Relaxed structures from a DFT study of an O vacancy near the interface of HfSiO4 on Si(001)

They can include metastable forms and reference structures, such as a clean host or a free molecule. Learned potentials proposed many of the starting structures, and made any amorphous part.

A periodic cell (H8Hf38O175Si246, charge +2), relaxed in HSE06:
467
Lattice="10.8885 10.8885 0 -10.8885 10.8885 0 -1.2979 0.0441 32.6726" pbc="T T T"
O 1.279 4.054 0.045
O -1.491 12.225 0.109
O 1.26 14.792 0.099
O 3.639 17.698 0.095
O 9.308 12.331 0.177
O 3.734 6.938 0.265
Si -5.231 10.234 0.432
Si 4.862 16.649 0.447
Si 0.347 5.332 0.464
Si 4.92 5.766 0.459
Si 0.303 16.079 0.476
Si -3.429 8.646 0.638
Si 5.802 10.32 0.624
Si -2.653 13.296 0.604
Si 2.316 2.942 0.714
Si 7.536 8.675 0.712
Si 10.411 11.252 0.729
Si 8.204 13.438 0.652
Si 2.582 18.799 0.725
Si -0.455 11.126 0.767
Si 2.344 13.748 0.767
Si 2.928 7.904 1.278
Si -1.476 4.25 1.74
Si -4.327 12.1 1.745
Si -1.495 15.015 1.726
Si -4.408 6.872 1.802
Si 6.557 6.854 1.811
Si -7.009 9.522 1.845
Si 3.906 4.15 1.899
Si -1.702 9.552 1.949
Si 6.609 12.211 1.866
Si 3.892 15.033 1.922
Si 1.107 1.461 2.036
Si 9.277 9.598 1.956
Si 1.135 6.784 2.131
Si 4.031 9.704 2.065
Si 1.107 12.278 2.065
Si 1.148 17.599 2.068
Si -2.955 5.514 3.105
Si -5.621 13.563 3.137
Si -2.917 16.342 3.104
Si -8.366 10.903 3.218
Si 5.242 13.606 3.207
Si -0.248 2.878 3.293
Si -5.733 8.153 3.286
Si -0.308 8.212 3.301
Si -3.013 10.915 3.323
Si 7.942 10.936 3.346
Si -0.254 13.711 3.307
Si -0.258 19.058 3.255
Si 2.585 5.423 3.41
Si 5.235 8.091 3.356
Si 2.5 10.934 3.358
Si 2.549 16.309 3.4
Si -4.268 4.113 4.529
Si -4.272 14.965 4.501
Si -1.592 1.461 4.638
Si -1.664 6.819 4.606
Si -4.367 9.527 4.641
Si 1.119 9.535 4.642
Si -7.022 12.277 4.567
Si -1.625 12.311 4.622
Si -1.636 17.698 4.576
Si 1.143 20.432 4.575
Si 1.124 4.117 4.705
Si 6.573 9.55 4.67
Si 3.867 12.317 4.651
Si 1.126 14.985 4.698
Si 3.861 17.718 4.705
Si 3.876 6.814 4.752
Si -0.212 0.043 5.931
Si -2.962 2.788 5.98
Si -5.628 5.447 5.962
Si -0.271 5.497 5.988
Si -8.419 8.208 5.995
Si -2.994 8.178 5.991
Si 2.469 8.196 6.027
Si -5.71 10.917 5.975
Si -0.247 10.934 5.962
Si 5.192 10.918 5.998
Si -8.384 13.603 5.979
Si 2.482 13.625 6.031
Si -2.969 13.658 5.972
Si -5.61 16.295 5.969
Si -0.265 16.373 5.976
Si -2.963 19.042 5.987
Si 1.089 6.839 7.347
Si -1.608 9.556 7.306
Si -9.761 12.257 7.342
Si -4.336 12.282 7.31
Si 6.567 12.293 7.319
Si -7.023 14.977 7.315
Si -1.612 15.008 7.345
Si 3.867 15.006 7.325
Si 1.094 17.736 7.324
Si -1.586 20.452 7.285
Si -1.608 4.126 7.359
Si -4.323 6.81 7.368
Si -7.064 9.568 7.355
Si 3.83 9.567 7.369
Si 1.111 12.257 7.364
Si -4.313 17.687 7.361
Si 7.925 10.907 8.646
Si -0.244 2.742 8.692
Si -2.964 5.466 8.738
Si 2.48 5.462 8.65
Si -5.704 8.188 8.704
Si -0.263 8.207 8.687
Si 5.191 8.175 8.701
Si -8.42 10.912 8.728
Si -2.978 10.909 8.656
Si 2.463 10.909 8.736
Si -5.682 13.631 8.683
Si -0.256 13.636 8.702
Si 5.208 13.644 8.681
Si -2.96 16.345 8.734
Si 2.478 16.373 8.653
Si -0.254 19.096 8.673
Si -1.638 1.375 10.027
Si 1.136 4.115 10.026
Si 3.801 6.818 10.044
Si -4.32 9.554 10.041
Si 6.576 9.554 10.029
Si -7.034 12.29 10.043
Si -1.648 12.266 10.034
Si 3.856 12.296 10.037
Si 1.136 15.013 10.02
Si -1.604 17.748 10.046
Si -4.347 4.099 10.075
Si -7.087 6.83 10.052
Si -1.607 6.857 10.06
Si -9.795 9.535 10.061
Si 1.091 9.532 10.07
Si -4.35 14.983 10.071
Si -3.01 2.701 11.418
Si -5.722 5.477 11.41
Si -0.226 5.488 11.372
Si -8.442 8.176 11.434
Si -2.98 8.194 11.429
Si 2.446 8.165 11.432
Si -11.183 10.895 11.378
Si -5.679 10.925 11.39
Si -0.297 10.898 11.382
Si 5.212 10.925 11.378
Si -3.017 13.591 11.423
Si -8.373 13.669 11.387
Si 2.518 13.676 11.382
Si -5.726 16.359 11.407
Si -0.226 16.383 11.365
Si -2.977 19.083 11.418
Si -9.768 12.27 12.626
Si 1.124 12.276 12.619
Si -1.623 15.016 12.647
Si -1.62 4.119 12.657
Si -7.037 9.563 12.718
Si 3.854 9.56 12.706
Si -4.375 6.838 12.766
Si 1.09 6.807 12.821
Si -1.641 9.563 12.802
Si -4.382 12.246 12.846
Si 6.51 12.244 12.836
Si -7.042 15.012 12.821
Si 3.85 15.015 12.82
Si -4.378 17.729 12.75
Si 1.089 17.7 12.815
Si -1.641 20.45 12.795
Si -0.22 2.753 13.921
Si -0.218 13.653 13.907
Si -3.013 5.405 14.035
Si -8.431 10.936 13.996
Si 2.464 10.936 13.985
Si -3.019 16.302 14.02
Si -5.708 8.249 14.14
Si 5.18 8.245 14.13
Si 2.482 5.473 14.198
Si -0.305 8.177 14.158
Si -3.028 10.863 14.211
Si 7.858 10.86 14.204
Si -5.728 13.633 14.231
Si 5.171 13.635 14.227
Si 2.485 16.37 14.191
Si -0.307 19.064 14.152
Si -1.569 1.445 15.28
Si -1.561 12.347 15.27
Si 1.063 4.037 15.402
Si -1.784 6.828 15.426
Si -9.728 9.567 15.376
Si 1.167 9.575 15.373
Si 1.061 14.939 15.389
Si -1.795 17.72 15.415
Si -7.024 6.876 15.538
Si 3.865 6.875 15.533
Si -7.218 12.28 15.499
Si 3.683 12.275 15.486
Si -4.277 14.977 15.534
Si -4.268 4.074 15.553
Si -4.363 9.498 15.683
Si 6.524 9.492 15.672
Si -0.493 5.292 16.572
Si -11.012 11.078 16.579
Si -0.11 11.1 16.573
Si -0.501 16.191 16.561
Si -5.256 5.87 16.688
Si -5.256 16.764 16.688
Si -2.528 2.961 16.784
Si -8.156 8.529 16.81
Si 2.734 8.528 16.804
Si -6.004 10.792 16.821
Si 4.891 10.784 16.816
Si 2.02 13.347 16.845
Si -2.538 13.869 16.752
Si -3.564 7.543 16.864
Si -8.886 13.333 16.878
Si -3.564 18.436 16.868
O -1.519 4.189 17.226
O -1.52 15.082 17.216
O -9.988 12.152 17.345
O 0.914 12.175 17.35
O -7.056 9.645 17.517
O 3.832 9.645 17.509
H -0.886 10.339 17.58
H -0.89 21.211 17.599
O 0.321 6.15 17.679
O 0.296 17.07 17.664
O -2.702 2.051 18.095
H -5.63 5.509 18.077
O -5.575 11.716 18.11
O 5.343 11.687 18.112
O -2.748 12.956 18.055
H -5.63 16.389 18.073
O -8.836 8.215 18.266
O 2.055 8.203 18.256
O 2.369 13.9 18.323
O -8.557 13.871 18.365
O -3.28 7.534 18.48
O -3.278 18.435 18.484
Hf 0.563 7.175 19.29
Hf 0.542 18.073 19.289
O -7.79 11.541 19.615
O 3.117 11.544 19.594
Si -6.161 11.9 19.598
Si 4.748 11.894 19.594
O -1.013 8.558 19.729
O -0.378 0.458 19.835
O -0.411 11.362 19.772
O -1.032 19.459 19.776
Hf -7.739 9.423 19.87
Hf 3.158 9.427 19.872
Hf -2.135 12.634 19.903
Hf 1.477 13.016 19.902
Hf -2.109 1.734 19.959
O -1.108 5.89 19.999
O 4.134 7.752 20.027
Hf -9.421 12.99 19.971
O -1.126 16.793 19.995
O -0.177 3.251 20.141
O -6.787 7.743 20.089
O -0.169 14.159 20.114
O -5.864 13.347 20.226
O 5.047 13.346 20.204
O -6.612 15.957 20.241
O 4.286 15.953 20.233
Hf -2.674 7.294 20.336
O -9.672 9.228 20.306
O 1.216 9.272 20.271
O -3.451 11.29 20.279
O 7.441 11.293 20.313
O 1.894 17.155 20.306
O -2.617 3.65 20.438
O 1.919 6.318 20.358
Si -0.291 9.868 20.429
O -2.616 14.554 20.414
Hf -2.694 18.194 20.351
O -5.751 10.538 20.454
O 5.139 10.55 20.488
Si -0.279 20.74 20.499
Si -1.223 4.392 20.702
Si 3.501 6.419 20.715
Si -1.22 15.289 20.691
Si 3.46 17.269 20.721
O 2.656 14.064 21.042
Si -6.715 14.528 20.989
Si 4.192 14.519 20.97
O -8.248 14.071 21.081
O -3.338 8.988 21.244
O 7.5 8.989 21.276
Si -4.328 10.351 21.404
Si 6.559 10.377 21.438
O -3.872 6.238 21.644
O -3.917 17.148 21.67
O 1.313 11.864 21.803
O -9.562 11.842 21.892
O 3.096 9.76 22.042
O -0.703 9.941 21.986
O -1.625 1.65 22.13
O -7.783 9.761 22.05
O -1.664 12.586 22.069
O -0.669 20.791 22.06
O -0.995 4.725 22.277
O -7.333 6.579 22.301
O 3.653 6.66 22.29
O -0.981 15.623 22.269
O -1.666 18.247 22.343
O -1.635 7.364 22.356
O -6.061 14.796 22.482
O 4.851 14.768 22.466
O -5.206 9.225 22.567
Si 2.58 11.199 22.635
O -4.052 11.438 22.627
O 5.648 9.242 22.662
Si -8.289 11.18 22.714
O 6.851 11.438 22.669
O -7.112 12.227 22.925
O 3.745 12.239 22.91
Si 7.952 12.539 23.141
Si -2.979 12.564 23.082
Si -1.288 6.019 23.208
Hf -3.604 7.993 23.159
Hf -0.291 11.345 23.195
Si -1.285 16.918 23.203
Hf -3.616 18.888 23.183
Hf -4.385 5.038 23.29
Hf -6.817 8.193 23.308
Hf -11.138 11.276 23.315
Hf -4.413 15.957 23.308
O -3.631 3.088 23.366
Hf 4.075 8.197 23.416
O -3.718 13.968 23.352
O -5.205 6.953 23.862
O 1.955 7.943 23.939
O -2.697 5.889 24.04
O 5.677 6.968 23.95
O -8.853 7.979 24.037
O 1.719 10.919 23.998
O -2.694 16.751 24.032
O -9.105 10.893 24.101
Hf -6.294 13.54 24.149
O -0.014 6.101 24.18
Hf 4.543 13.558 24.154
O -0.012 17.069 24.165
O -2.071 11.914 24.303
O 8.827 11.851 24.371
O -3.155 9.132 24.657
O 7.802 9.067 24.683
O -0.385 10.017 24.81
Si 1.279 6.761 24.852
Si 1.285 17.689 24.879
O -5.248 12.151 25.025
O 5.653 12.207 24.997
O -0.301 20.9 24.954
O -5.309 4.381 25.142
O 2.422 5.664 25.205
O -6.965 9.217 25.16
O -5.283 15.279 25.173
O 2.379 16.534 25.22
O -7.847 14.003 25.282
O 3.004 13.995 25.316
O 3.67 9.065 25.422
Hf 1.478 9.421 25.486
Hf -9.213 9.419 25.717
Hf -2.144 10.352 25.717
Hf 8.788 10.267 25.805
O 0.872 7.649 26.145
Si 2.543 4.365 26.166
Si 2.513 15.257 26.199
O 0.907 18.549 26.195
Si -5.014 11.984 26.585
Si 5.796 11.952 26.562
Si -6.405 9.261 26.679
O 1.078 4.199 26.87
Si 4.277 9.311 26.93
O -3.445 11.634 26.89
O -1.001 12.079 26.862
O 1.068 15.106 26.942
O -1.191 1.105 26.996
O -5.334 8.101 27.049
O 4.734 10.848 26.997
O 7.273 11.388 26.958
O 1.207 10.557 27.087
O -5.767 10.675 27.1
Hf -5.201 4.403 27.16
O -9.829 10.54 27.246
Hf -5.182 15.307 27.183
O 5.529 8.34 27.288
O -5.314 13.382 27.296
O 5.643 13.37 27.296
O -1.962 9.235 27.358
O -7.305 15.48 27.425
O 3.577 15.476 27.441
O -7.773 9.15 27.516
O -1.97 20.046 27.457
O -3.281 4.706 27.685
Si 0.276 11.652 27.697
O -3.256 15.553 27.733
Si -10.798 11.593 27.845
O 3.136 9.086 28.035
O 1.256 12.816 28.333
O -9.826 12.824 28.368
Si -5.145 7.627 28.607
Hf -2.434 12.045 28.593
Hf 0.586 3.999 28.696
O -5.695 6.099 28.664
Hf 8.285 11.854 28.687
O -5.769 17.044 28.664
O -1.331 3.181 28.82
Si 5.718 7.674 28.776
Hf 0.632 14.92 28.784
Si -2.272 4.537 28.919
Si -2.457 8.935 28.851
O -1.302 14.041 28.867
Si -2.464 19.707 28.946
O -0.955 5.568 29.005
O -3.557 7.749 28.966
O -7.381 11.696 29.018
Si -2.224 15.446 28.969
O -3.562 18.51 29.05
O -0.542 11.221 29.077
O -0.895 16.432 29.054
O -11.572 11.163 29.233
O 3.647 11.63 29.303
O 1.597 5.657 29.54
O 7.773 10.171 29.548
O -2.936 10.33 29.496
Si -8.62 12.522 29.528
O -6.043 8.523 29.579
Si 2.361 12.5 29.59
O 5.252 14.647 29.583
O -5.631 14.69 29.592
O 1.629 16.532 29.65
Hf 3.674 4.995 29.675
O -1.097 8.489 29.729
Hf -7.581 9.756 29.671
O -3.699 12.961 29.706
Hf 3.699 15.882 29.719
O 7.18 12.927 29.827
O -8.525 14.14 29.82
O -1.116 19.331 29.842
O 4.9 8.478 29.911
O -9.303 8.723 29.926
O 2.41 14.112 29.91
Hf 3.337 9.713 29.988
Hf 0.127 6.902 30.181
O -3.149 4.525 30.288
O -3.13 15.404 30.32
Si -4.325 3.376 30.445
Si -4.305 14.258 30.416
Hf 0.189 17.855 30.396
O 1.408 8.624 30.498
O 1.553 11.429 30.548
Hf 0.04 10.117 30.623
O -9.325 11.48 30.56
Hf -10.734 10.04 30.743
O 3.893 5.404 31.575
O -7.022 10.256 31.559
O 3.988 16.244 31.603
O -0.905 16.931 31.734
O -0.776 6.326 31.785
O 3.877 10.318 31.812
H -4.251 8.29 31.958
H 6.62 8.376 31.991
O -4.672 13.99 31.956
O 6.181 14.1 31.997
O -11.89 10.756 32.102
O 0.419 19.267 32.062
O -0.907 10.431 32.243
H 1.73 13.079 32.337
H -9.207 13.183 32.262

A periodic cell (H8Hf38O175Si246, charge +1, net moment 1 μB), relaxed in HSE06:
467
Lattice="10.8885 10.8885 0 -10.8885 10.8885 0 -1.2979 0.0441 32.6726" pbc="T T T"
O 1.228 4.028 0.055
O 3.635 6.935 0.092
O -1.559 12.273 0.132
O 1.229 14.808 0.103
O 3.62 17.698 0.091
O 9.288 12.331 0.171
Si 4.829 5.829 0.421
Si -5.247 10.244 0.448
Si 0.31 5.324 0.468
Si 0.274 16.095 0.48
Si 4.845 16.651 0.452
Si 5.716 10.298 0.598
Si -2.714 13.343 0.621
Si 2.29 2.947 0.724
Si -3.447 8.659 0.65
Si 7.487 8.689 0.699
Si 10.388 11.25 0.723
Si 8.173 13.427 0.65
Si 2.57 18.802 0.734
Si 2.668 8.071 0.813
Si -0.514 11.172 0.759
Si 2.311 13.762 0.773
Si -1.509 4.24 1.732
Si -1.533 15.047 1.734
Si -4.425 6.878 1.806
Si 6.484 6.884 1.798
Si -4.371 12.127 1.756
Si 6.565 12.19 1.832
Si 3.864 4.195 1.885
Si -7.028 9.529 1.854
Si 9.241 9.601 1.941
Si 3.869 15.037 1.925
Si 1.08 1.459 2.038
Si -1.722 9.573 1.952
Si 3.952 9.592 2
Si 1.153 6.831 2.052
Si 1.075 12.285 2.063
Si 1.127 17.609 2.073
Si -2.974 5.511 3.102
Si -5.667 13.599 3.127
Si -2.971 16.374 3.087
Si -8.392 10.909 3.222
Si 5.225 13.599 3.192
Si -0.289 19.07 3.248
Si -0.272 2.885 3.29
Si 5.2 8.137 3.348
Si -5.75 8.159 3.29
Si -0.313 8.205 3.261
Si -3.041 10.934 3.319
Si 2.495 10.91 3.299
Si 7.911 10.944 3.332
Si -0.283 13.726 3.3
Si 2.537 5.477 3.373
Si 2.529 16.317 3.401
Si -4.303 14.984 4.494
Si 6.596 15 4.519
Si -1.617 1.466 4.626
Si -1.674 6.83 4.584
Si -4.386 9.539 4.64
Si 1.1 9.543 4.609
Si -7.05 12.296 4.561
Si -1.649 12.324 4.619
Si 3.842 12.3 4.618
Si -1.671 17.71 4.567
Si 1.117 20.436 4.574
Si 1.112 4.143 4.679
Si 3.85 6.837 4.725
Si 6.556 9.552 4.66
Si 1.103 14.99 4.694
Si 3.841 17.724 4.708
Si -0.238 0.052 5.926
Si -0.262 10.936 5.942
Si 2.475 2.734 5.969
Si -2.983 2.792 5.974
Si -5.647 5.447 5.957
Si -0.29 5.505 5.973
Si -8.442 8.215 5.993
Si -3.006 8.183 5.977
Si 2.446 8.209 6.009
Si 7.909 8.172 5.987
Si -5.733 10.932 5.967
Si 5.175 10.923 5.984
Si 2.467 13.617 6.009
Si -2.996 13.673 5.963
Si -5.644 16.317 5.954
Si -0.292 16.383 5.965
Si -1.625 4.134 7.347
Si 1.071 6.849 7.334
Si -7.084 9.578 7.348
Si -1.623 9.564 7.293
Si -9.781 12.268 7.333
Si -4.356 12.293 7.304
Si 1.093 12.259 7.35
Si 6.544 12.297 7.311
Si -7.043 14.989 7.305
Si -1.633 15.017 7.338
Si 3.846 15.002 7.312
Si -4.335 17.697 7.349
Si 1.071 17.739 7.318
Si -1.601 20.457 7.288
Si -4.337 6.815 7.356
Si 3.81 9.574 7.356
Si 2.461 5.473 8.642
Si -2.994 10.916 8.646
Si 7.907 10.913 8.642
Si 2.46 16.372 8.642
Si -0.263 2.75 8.685
Si -2.98 5.472 8.729
Si -5.72 8.194 8.692
Si -0.279 8.214 8.678
Si 5.172 8.184 8.692
Si -8.439 10.922 8.721
Si 2.447 10.916 8.727
Si -5.701 13.642 8.676
Si -0.273 13.64 8.689
Si 5.191 13.648 8.676
Si -2.981 16.355 8.726
Si -0.268 19.103 8.674
Si -1.654 1.381 10.022
Si 1.121 4.121 10.019
Si -7.102 6.832 10.04
Si 3.786 6.824 10.038
Si -4.334 9.559 10.033
Si 6.559 9.558 10.025
Si -7.049 12.297 10.036
Si -1.662 12.27 10.025
Si 3.839 12.299 10.032
Si 1.119 15.014 10.014
Si -1.62 17.752 10.042
Si -4.362 4.104 10.068
Si -1.622 6.862 10.051
Si -9.807 9.541 10.058
Si 1.077 9.537 10.062
Si -4.365 14.989 10.065
Si -3.024 2.707 11.414
Si -5.737 5.481 11.403
Si -0.24 5.493 11.366
Si -8.453 8.179 11.429
Si -2.993 8.198 11.422
Si 2.433 8.171 11.427
Si -11.196 10.901 11.374
Si -5.693 10.93 11.383
Si -0.31 10.903 11.375
Si 5.197 10.93 11.374
Si -3.03 13.596 11.417
Si -8.386 13.675 11.383
Si 2.503 13.679 11.379
Si -5.739 16.365 11.402
Si -0.241 16.385 11.361
Si -2.992 19.087 11.415
Si -9.778 12.274 12.624
Si 1.111 12.278 12.619
Si -1.633 15.016 12.646
Si -1.631 4.123 12.653
Si -7.047 9.566 12.714
Si 3.842 9.564 12.704
Si -4.386 6.84 12.759
Si 1.079 6.81 12.816
Si -1.652 9.566 12.796
Si -4.393 12.249 12.84
Si 6.497 12.248 12.833
Si -7.052 15.015 12.818
Si 3.838 15.018 12.816
Si -4.388 17.73 12.75
Si 1.079 17.701 12.81
Si -1.652 20.454 12.792
Si -0.229 2.759 13.918
Si -0.229 13.653 13.911
Si -3.025 5.408 14.031
Si -8.44 10.937 13.995
Si 2.452 10.938 13.986
Si -3.029 16.301 14.022
Si 5.171 8.248 14.129
Si -5.715 8.251 14.135
Si -0.316 19.066 14.148
Si 2.473 5.477 14.195
Si -0.315 8.179 14.152
Si -3.039 10.866 14.207
Si 7.848 10.865 14.201
Si -5.735 13.636 14.23
Si 5.16 13.638 14.226
Si 2.475 16.371 14.189
Si -1.577 1.449 15.276
Si -1.573 12.345 15.273
Si 1.058 4.039 15.402
Si -1.793 6.829 15.421
Si -9.735 9.565 15.376
Si 1.157 9.573 15.373
Si 1.055 14.937 15.392
Si -1.8 17.72 15.414
Si -7.029 6.877 15.533
Si 3.858 6.877 15.531
Si -7.221 12.279 15.497
Si 3.674 12.277 15.488
Si -4.281 14.972 15.543
Si -4.275 4.075 15.553
Si -4.367 9.495 15.68
Si 6.52 9.493 15.672
Si -0.5 5.296 16.568
Si -11.02 11.08 16.574
Si -0.121 11.094 16.573
Si -0.505 16.192 16.561
Si -5.261 5.873 16.687
Si -5.261 16.766 16.687
Si -2.531 2.963 16.785
Si -8.158 8.529 16.808
Si 2.73 8.529 16.804
Si -6.004 10.79 16.818
Si 4.887 10.786 16.814
Si -2.538 13.865 16.767
Si -3.565 7.542 16.869
Si -8.888 13.331 16.875
Si 2.01 13.341 16.854
Si -3.565 18.435 16.87
O -1.525 4.194 17.225
O -1.525 15.086 17.22
O -9.993 12.153 17.337
O 0.904 12.168 17.345
O -7.057 9.644 17.516
O 3.829 9.645 17.511
H -0.893 10.337 17.587
H -0.901 21.22 17.597
O 0.312 6.16 17.674
O 0.296 17.069 17.664
O -2.694 2.052 18.097
H -5.639 5.512 18.075
O -5.562 11.705 18.111
O 5.342 11.686 18.112
O -2.725 12.955 18.078
H -5.638 16.396 18.073
O -8.829 8.207 18.267
O 2.057 8.204 18.261
O 2.359 13.883 18.337
O -8.551 13.861 18.365
O -3.272 7.53 18.485
O -3.27 18.429 18.485
Hf 0.569 7.167 19.293
Hf 0.557 18.062 19.292
O -7.77 11.533 19.62
O 3.126 11.536 19.606
Si -6.141 11.89 19.602
Si 4.757 11.886 19.599
O -1 8.553 19.745
O -11.247 11.338 19.835
O -0.385 11.349 19.797
O -1.012 19.45 19.775
Hf -7.723 9.415 19.875
Hf 3.167 9.418 19.873
Hf -2.112 12.624 19.928
Hf 1.489 13.003 19.93
Hf -2.092 1.724 19.958
O -1.097 5.882 20.004
O 4.14 7.742 20.034
Hf -9.4 12.986 19.979
O -1.112 16.781 20.001
O -0.155 3.248 20.148
O -6.772 7.733 20.085
O -0.158 14.147 20.13
O -5.841 13.339 20.224
O 5.058 13.337 20.212
O -6.59 15.947 20.245
O 4.301 15.941 20.24
O 1.931 6.292 20.34
Hf -2.665 7.286 20.345
O -9.653 9.22 20.311
O 1.233 9.251 20.292
O -3.429 11.281 20.294
O 7.458 11.286 20.311
O 1.911 17.145 20.307
O -2.596 3.64 20.443
O -2.601 14.541 20.438
Hf -2.679 18.185 20.352
Si -0.272 9.854 20.455
O -5.73 10.532 20.461
O 5.156 10.541 20.485
Si -0.261 20.732 20.5
Si -1.205 4.385 20.71
Si 3.508 6.402 20.715
Si -1.207 15.282 20.704
Si 3.477 17.26 20.723
Si -6.687 14.518 20.994
Si 4.208 14.509 20.984
O -8.222 14.065 21.085
O 2.671 14.057 21.059
O -3.322 8.979 21.254
O 7.525 8.983 21.273
Si -4.308 10.345 21.419
Si 6.576 10.368 21.441
O -3.858 6.228 21.652
O -3.891 17.135 21.668
O 1.332 11.849 21.835
O -9.536 11.835 21.894
O 3.118 9.753 22.048
O -0.677 9.921 22.014
O -1.599 1.642 22.122
O -7.762 9.752 22.052
O -1.632 12.565 22.097
O -0.648 20.784 22.061
O -0.972 4.721 22.284
O -7.312 6.573 22.302
O 3.645 6.64 22.29
O -0.962 15.618 22.28
O -1.645 18.243 22.343
O -1.621 7.355 22.356
O -6.027 14.781 22.484
O 4.869 14.758 22.478
O -5.186 9.22 22.582
O 5.673 9.239 22.649
O -4.023 11.426 22.643
Si -8.262 11.173 22.717
Si 2.602 11.185 22.662
O 6.875 11.436 22.666
O -7.084 12.218 22.926
O 3.765 12.23 22.922
Si -2.946 12.544 23.111
Si 7.979 12.535 23.137
Si -1.268 6.017 23.214
Hf -3.582 7.987 23.173
Hf -0.261 11.314 23.238
Si -1.267 16.916 23.209
Hf -3.596 18.882 23.183
Hf -4.364 5.027 23.304
Hf -6.795 8.184 23.317
Hf -11.112 11.268 23.316
Hf -4.386 15.943 23.318
O -3.593 3.09 23.363
Hf 4.088 8.192 23.395
O -3.678 13.955 23.372
O -5.186 6.947 23.873
O 5.695 6.958 23.931
O -2.678 5.885 24.046
O 1.983 7.95 23.959
O -8.831 7.965 24.043
O 1.756 10.899 24.032
O -2.674 16.755 24.039
O -9.079 10.884 24.102
O 0.002 6.116 24.186
Hf -6.267 13.53 24.16
Hf 4.546 13.558 24.171
O 0.005 17.065 24.168
O -2.042 11.885 24.333
O 8.857 11.85 24.365
O -3.108 9.114 24.671
O 7.821 9.073 24.675
Si 1.303 6.763 24.858
O -0.334 10.005 24.867
Si 1.302 17.681 24.887
O -5.216 12.141 25.028
O 5.673 12.21 24.996
O -0.276 20.893 24.951
O -5.296 4.372 25.149
O 2.435 5.65 25.195
O -6.945 9.2 25.169
O -5.264 15.268 25.171
O 2.385 16.519 25.231
O -7.829 13.991 25.278
O 3.004 13.984 25.329
O 3.746 9.076 25.365
Hf 1.546 9.414 25.56
Hf -9.187 9.409 25.723
Hf -2.104 10.32 25.766
Hf 8.816 10.266 25.802
Si 2.557 4.355 26.162
O 0.914 7.638 26.165
Si 2.514 15.244 26.215
O 0.921 18.545 26.199
Si -4.994 11.967 26.591
Si 5.834 11.953 26.559
Si -6.389 9.25 26.692
O 1.091 4.188 26.863
Si 4.356 9.283 26.875
O 7.321 11.414 26.945
O -3.439 11.59 26.92
O -1.016 12.035 26.93
O -1.153 1.106 26.987
O 4.81 10.817 26.999
O 1.072 15.091 26.96
O -5.298 8.112 27.064
O -5.788 10.681 27.099
Hf -5.192 4.4 27.18
O 5.596 8.299 27.232
O -9.79 10.548 27.238
O 1.205 10.546 27.151
Hf -5.168 15.295 27.196
O -5.29 13.368 27.296
O 5.652 13.364 27.298
O -1.929 9.192 27.399
O -7.293 15.471 27.418
O 3.585 15.469 27.448
O -1.939 20.034 27.44
O -7.76 9.12 27.522
O -3.269 4.704 27.69
O -3.243 15.544 27.739
Si -10.765 11.593 27.843
Si 0.256 11.615 27.777
O 3.171 9.047 27.923
O -9.803 12.824 28.376
O 1.212 12.808 28.387
Si -5.122 7.621 28.621
Hf -2.449 12.001 28.649
O -5.737 17.026 28.637
Hf 0.603 4.001 28.695
O -5.696 6.101 28.662
Si 5.762 7.649 28.731
Hf 8.32 11.87 28.685
O -1.319 3.181 28.82
Hf 0.628 14.911 28.805
Si -2.254 4.543 28.924
Si -2.438 8.904 28.894
O -1.302 14.032 28.893
Si -2.437 19.708 28.932
O -0.933 5.57 28.998
O -3.535 7.707 28.987
O -7.374 11.687 29.038
Si -2.221 15.436 28.983
O -3.524 18.5 29.032
O -0.893 16.425 29.067
O -11.546 11.157 29.223
O -0.553 11.166 29.154
O 3.597 11.608 29.25
O 1.611 5.646 29.534
O 7.795 10.175 29.518
O -2.994 10.29 29.494
Si -8.607 12.523 29.548
O -6.02 8.523 29.589
Si 2.347 12.496 29.617
O -5.624 14.685 29.566
O 5.268 14.655 29.568
Hf 3.681 4.999 29.679
Hf -7.564 9.746 29.686
O -3.706 12.949 29.744
Hf 3.699 15.878 29.726
O 1.631 16.529 29.662
O -1.093 8.487 29.802
O 4.928 8.468 29.839
O 7.189 12.927 29.815
O -8.506 14.141 29.829
O -1.096 19.337 29.837
O -9.289 8.728 29.939
Hf 3.355 9.674 29.914
O 2.427 14.112 29.912
Hf 0.147 6.898 30.208
O -3.137 4.522 30.289
O 1.486 8.622 30.331
O -3.137 15.402 30.327
Si -4.314 3.376 30.439
Si -4.316 14.26 30.425
Hf 0.193 17.857 30.41
O -9.325 11.495 30.582
O 1.547 11.472 30.618
Hf 0.109 10.095 30.716
Hf -10.724 10.048 30.756
O 3.909 5.405 31.566
O -7.03 10.251 31.571
O 3.981 16.245 31.608
O -0.82 6.263 31.75
O 3.861 10.275 31.749
O -0.922 16.95 31.739
H -4.282 8.308 31.965
H 6.592 8.378 31.987
O -4.719 14.025 31.959
O 6.171 14.095 31.982
O -11.908 10.763 32.09
O 0.412 19.276 32.068
O -1.019 10.537 32.182
H 1.705 13.105 32.344
H -9.226 13.185 32.277
